With HSE, we obtain for the (101) surface of Hf4TiZn5 in P4/mmm (12.6 Å film) a surface energy of 2.1 J/m².
With r²SCAN, we obtain for the (010) surface of ZrGeO4 in P21/c (9.3 Å film) a surface energy of 1.2 J/m².
With mBEEF, we obtain for CsI3V(10-10) surface in P63/mmc (13.8 Å thick film) (remark: not the ground state; doubtful: it includes the strain energy of another functional's geometry) a surface energy of 0.1 J/m².
With r²SCAN, we obtain for indium(I) selenide(11-20) surface in P-3m1 (8.1 Å thick film) a surface energy of 0.2 J/m².
Calculations on Ga3N2P(100) surface in Imm2 (10.2 Å thick film) with DFT-LDA (remark: doubtful: it includes the strain energy of another functional's geometry) yield a surface energy of 1.2 J/m².
With HSE, we obtain for ordered Hf0.8Ti0.2N(110) surface in I4/m (10.0 Å thick film) (remark: doubtful: it includes the strain energy of another functional's geometry) a surface energy of 2.4 J/m².
With optB88-vdW, we obtain for Cu4ScZr3(110) surface in P4/mmm (11.3 Å thick film) (remark: doubtful: it includes the strain energy of another functional's geometry) a surface energy of 1.7 J/m².
Calculations on MoNiP2Sr(100) surface in I-4m2 (5.8 Å thick film) with GGA-PBEsol yield a surface energy of 1.6 J/m².
Calculations on the (110) surface of Ag2SiAs2 in I-42d (12.0 Å film) with GGA-PBEsol yield a surface energy of 0.5 J/m².
With DFT-LDA, we obtain for hexagonal lanthanum oxysulfide(11-20) surface in P-3m1 (4.0 Å thick film) (remark: doubtful: it includes the strain energy of another functional's geometry) a surface energy of 1.0 J/m².
Calculations on CHfNZr(100) surface in I-4m2 (6.9 Å thick film) with DFT-LDA (remark: doubtful: it includes the strain energy of another functional's geometry) yield a surface energy of 2.0 J/m².
Calculations on the (100) surface of Rh2PtIn in I4/mmm (6.0 Å film) with HISS (remark: doubtful: it includes the strain energy of another functional's geometry) yield a surface energy of 1.9 J/m².
With GGA-PBEsol, we obtain for the (010) surface of Pd4BiAs3 in Imm2 (18.0 Å film) a surface energy of 1.2 J/m².
Calculations on chromium(III) oxide(010) surface in Immm (3.9 Å thick film) with GGA-PBEsol (remark: not the ground state) yield a surface energy of 1.0 J/m².
With HSE, we obtain for Cs3CuRb2Sb2(10-10) surface in R-3m (9.0 Å thick film) (remark: doubtful: the cells may differ in a second way, such as a distortion that only some of them made, so their differences needn't come from the stated change) a surface energy of 0.3 J/m².
With GGA-PBEsol, we obtain for the (110) surface of Ir2InGa in P4/mmm (6.3 Å film) a surface energy of 1.7 J/m².
With GGA-PBEsol, we obtain for CsS2Tb(11-20) surface in R-3m (6.1 Å thick film) a surface energy of 0.6 J/m².
Calculations on Al3Ti2Zn(100) surface in Cmmm (5.8 Å thick film) with HSE12s (remark: doubtful: it includes the strain energy of another functional's geometry) yield a surface energy of 2.0 J/m².
Calculations on the (010) surface of Cu2TeSe3 in Cc (17.1 Å film) with r²SCAN yield a surface energy of 0.2 J/m².
With MACE-MPA-0+D3(BJ) (machine-learned potential), we obtain for GeN2OTi(010) surface in Cc (9.0 Å thick film) a surface energy of 1.4 J/m².
With mBEEF, we obtain for C2MoSc(11-20) surface in P63/mmc (7.8 Å thick film) (remark: doubtful: it includes the strain energy of another functional's geometry) a surface energy of 2.6 J/m².
Calculations on IrRhTi2(001) surface in Cmcm (8.5 Å thick film) with r²SCAN yield a surface energy of 2.3 J/m².
With GGA-PBEsol, we obtain for CoW2(100) surface in I4/mcm (11.8 Å thick film) a surface energy of 3.8 J/m².
Calculations on ordered LaP0.8Sb0.2(100) surface in C2/m (6.2 Å thick film) with vdW-DF-cx (remark: doubtful: it includes the strain energy of another functional's geometry) yield a surface energy of 1.6 J/m².
Calculations on the (001) surface of Ni4Au2Sn7 in C2/m (8.2 Å film) with MACE-MPA-0 (machine-learned potential) yield a surface energy of 0.9 J/m².
Calculations on CuK2NbSe4(010) surface in Fddd (16.7 Å thick film) with PET-OMAD-S+D3(BJ) (machine-learned potential) yield a surface energy of 0.5 J/m².
With EAM (force field), we obtain for CoCu3Ni(11-20) surface in R3m (3.7 Å thick film) a surface energy of 1.9 J/m².
Calculations on N2STi2(010) surface in Cmc21 (8.9 Å thick film) with GGA-PBEsol yield a surface energy of 1.2 J/m².
With EAM (force field), we obtain for Ag2Cu5(11-20) surface in R-3m (5.3 Å thick film) a surface energy of 1.2 J/m².
With GGA-PBEsol, we obtain for pyrite lithium superoxide(001) surface (4.8 Å thick film) (remark: doubtful: the cells may be in different spin or electronic states, so their differences needn't come from the stated change) a surface energy of 0.0 J/m².
Calculations on MoTa(100) surface in C2/m (7.9 Å thick film) with HSE (remark: doubtful: it includes the strain energy of another functional's geometry) yield a surface energy of 3.2 J/m².
With GGA-PBEsol, we obtain for L21 AlTiZr2(110) surface (7.2 Å thick film) a surface energy of 1.8 J/m².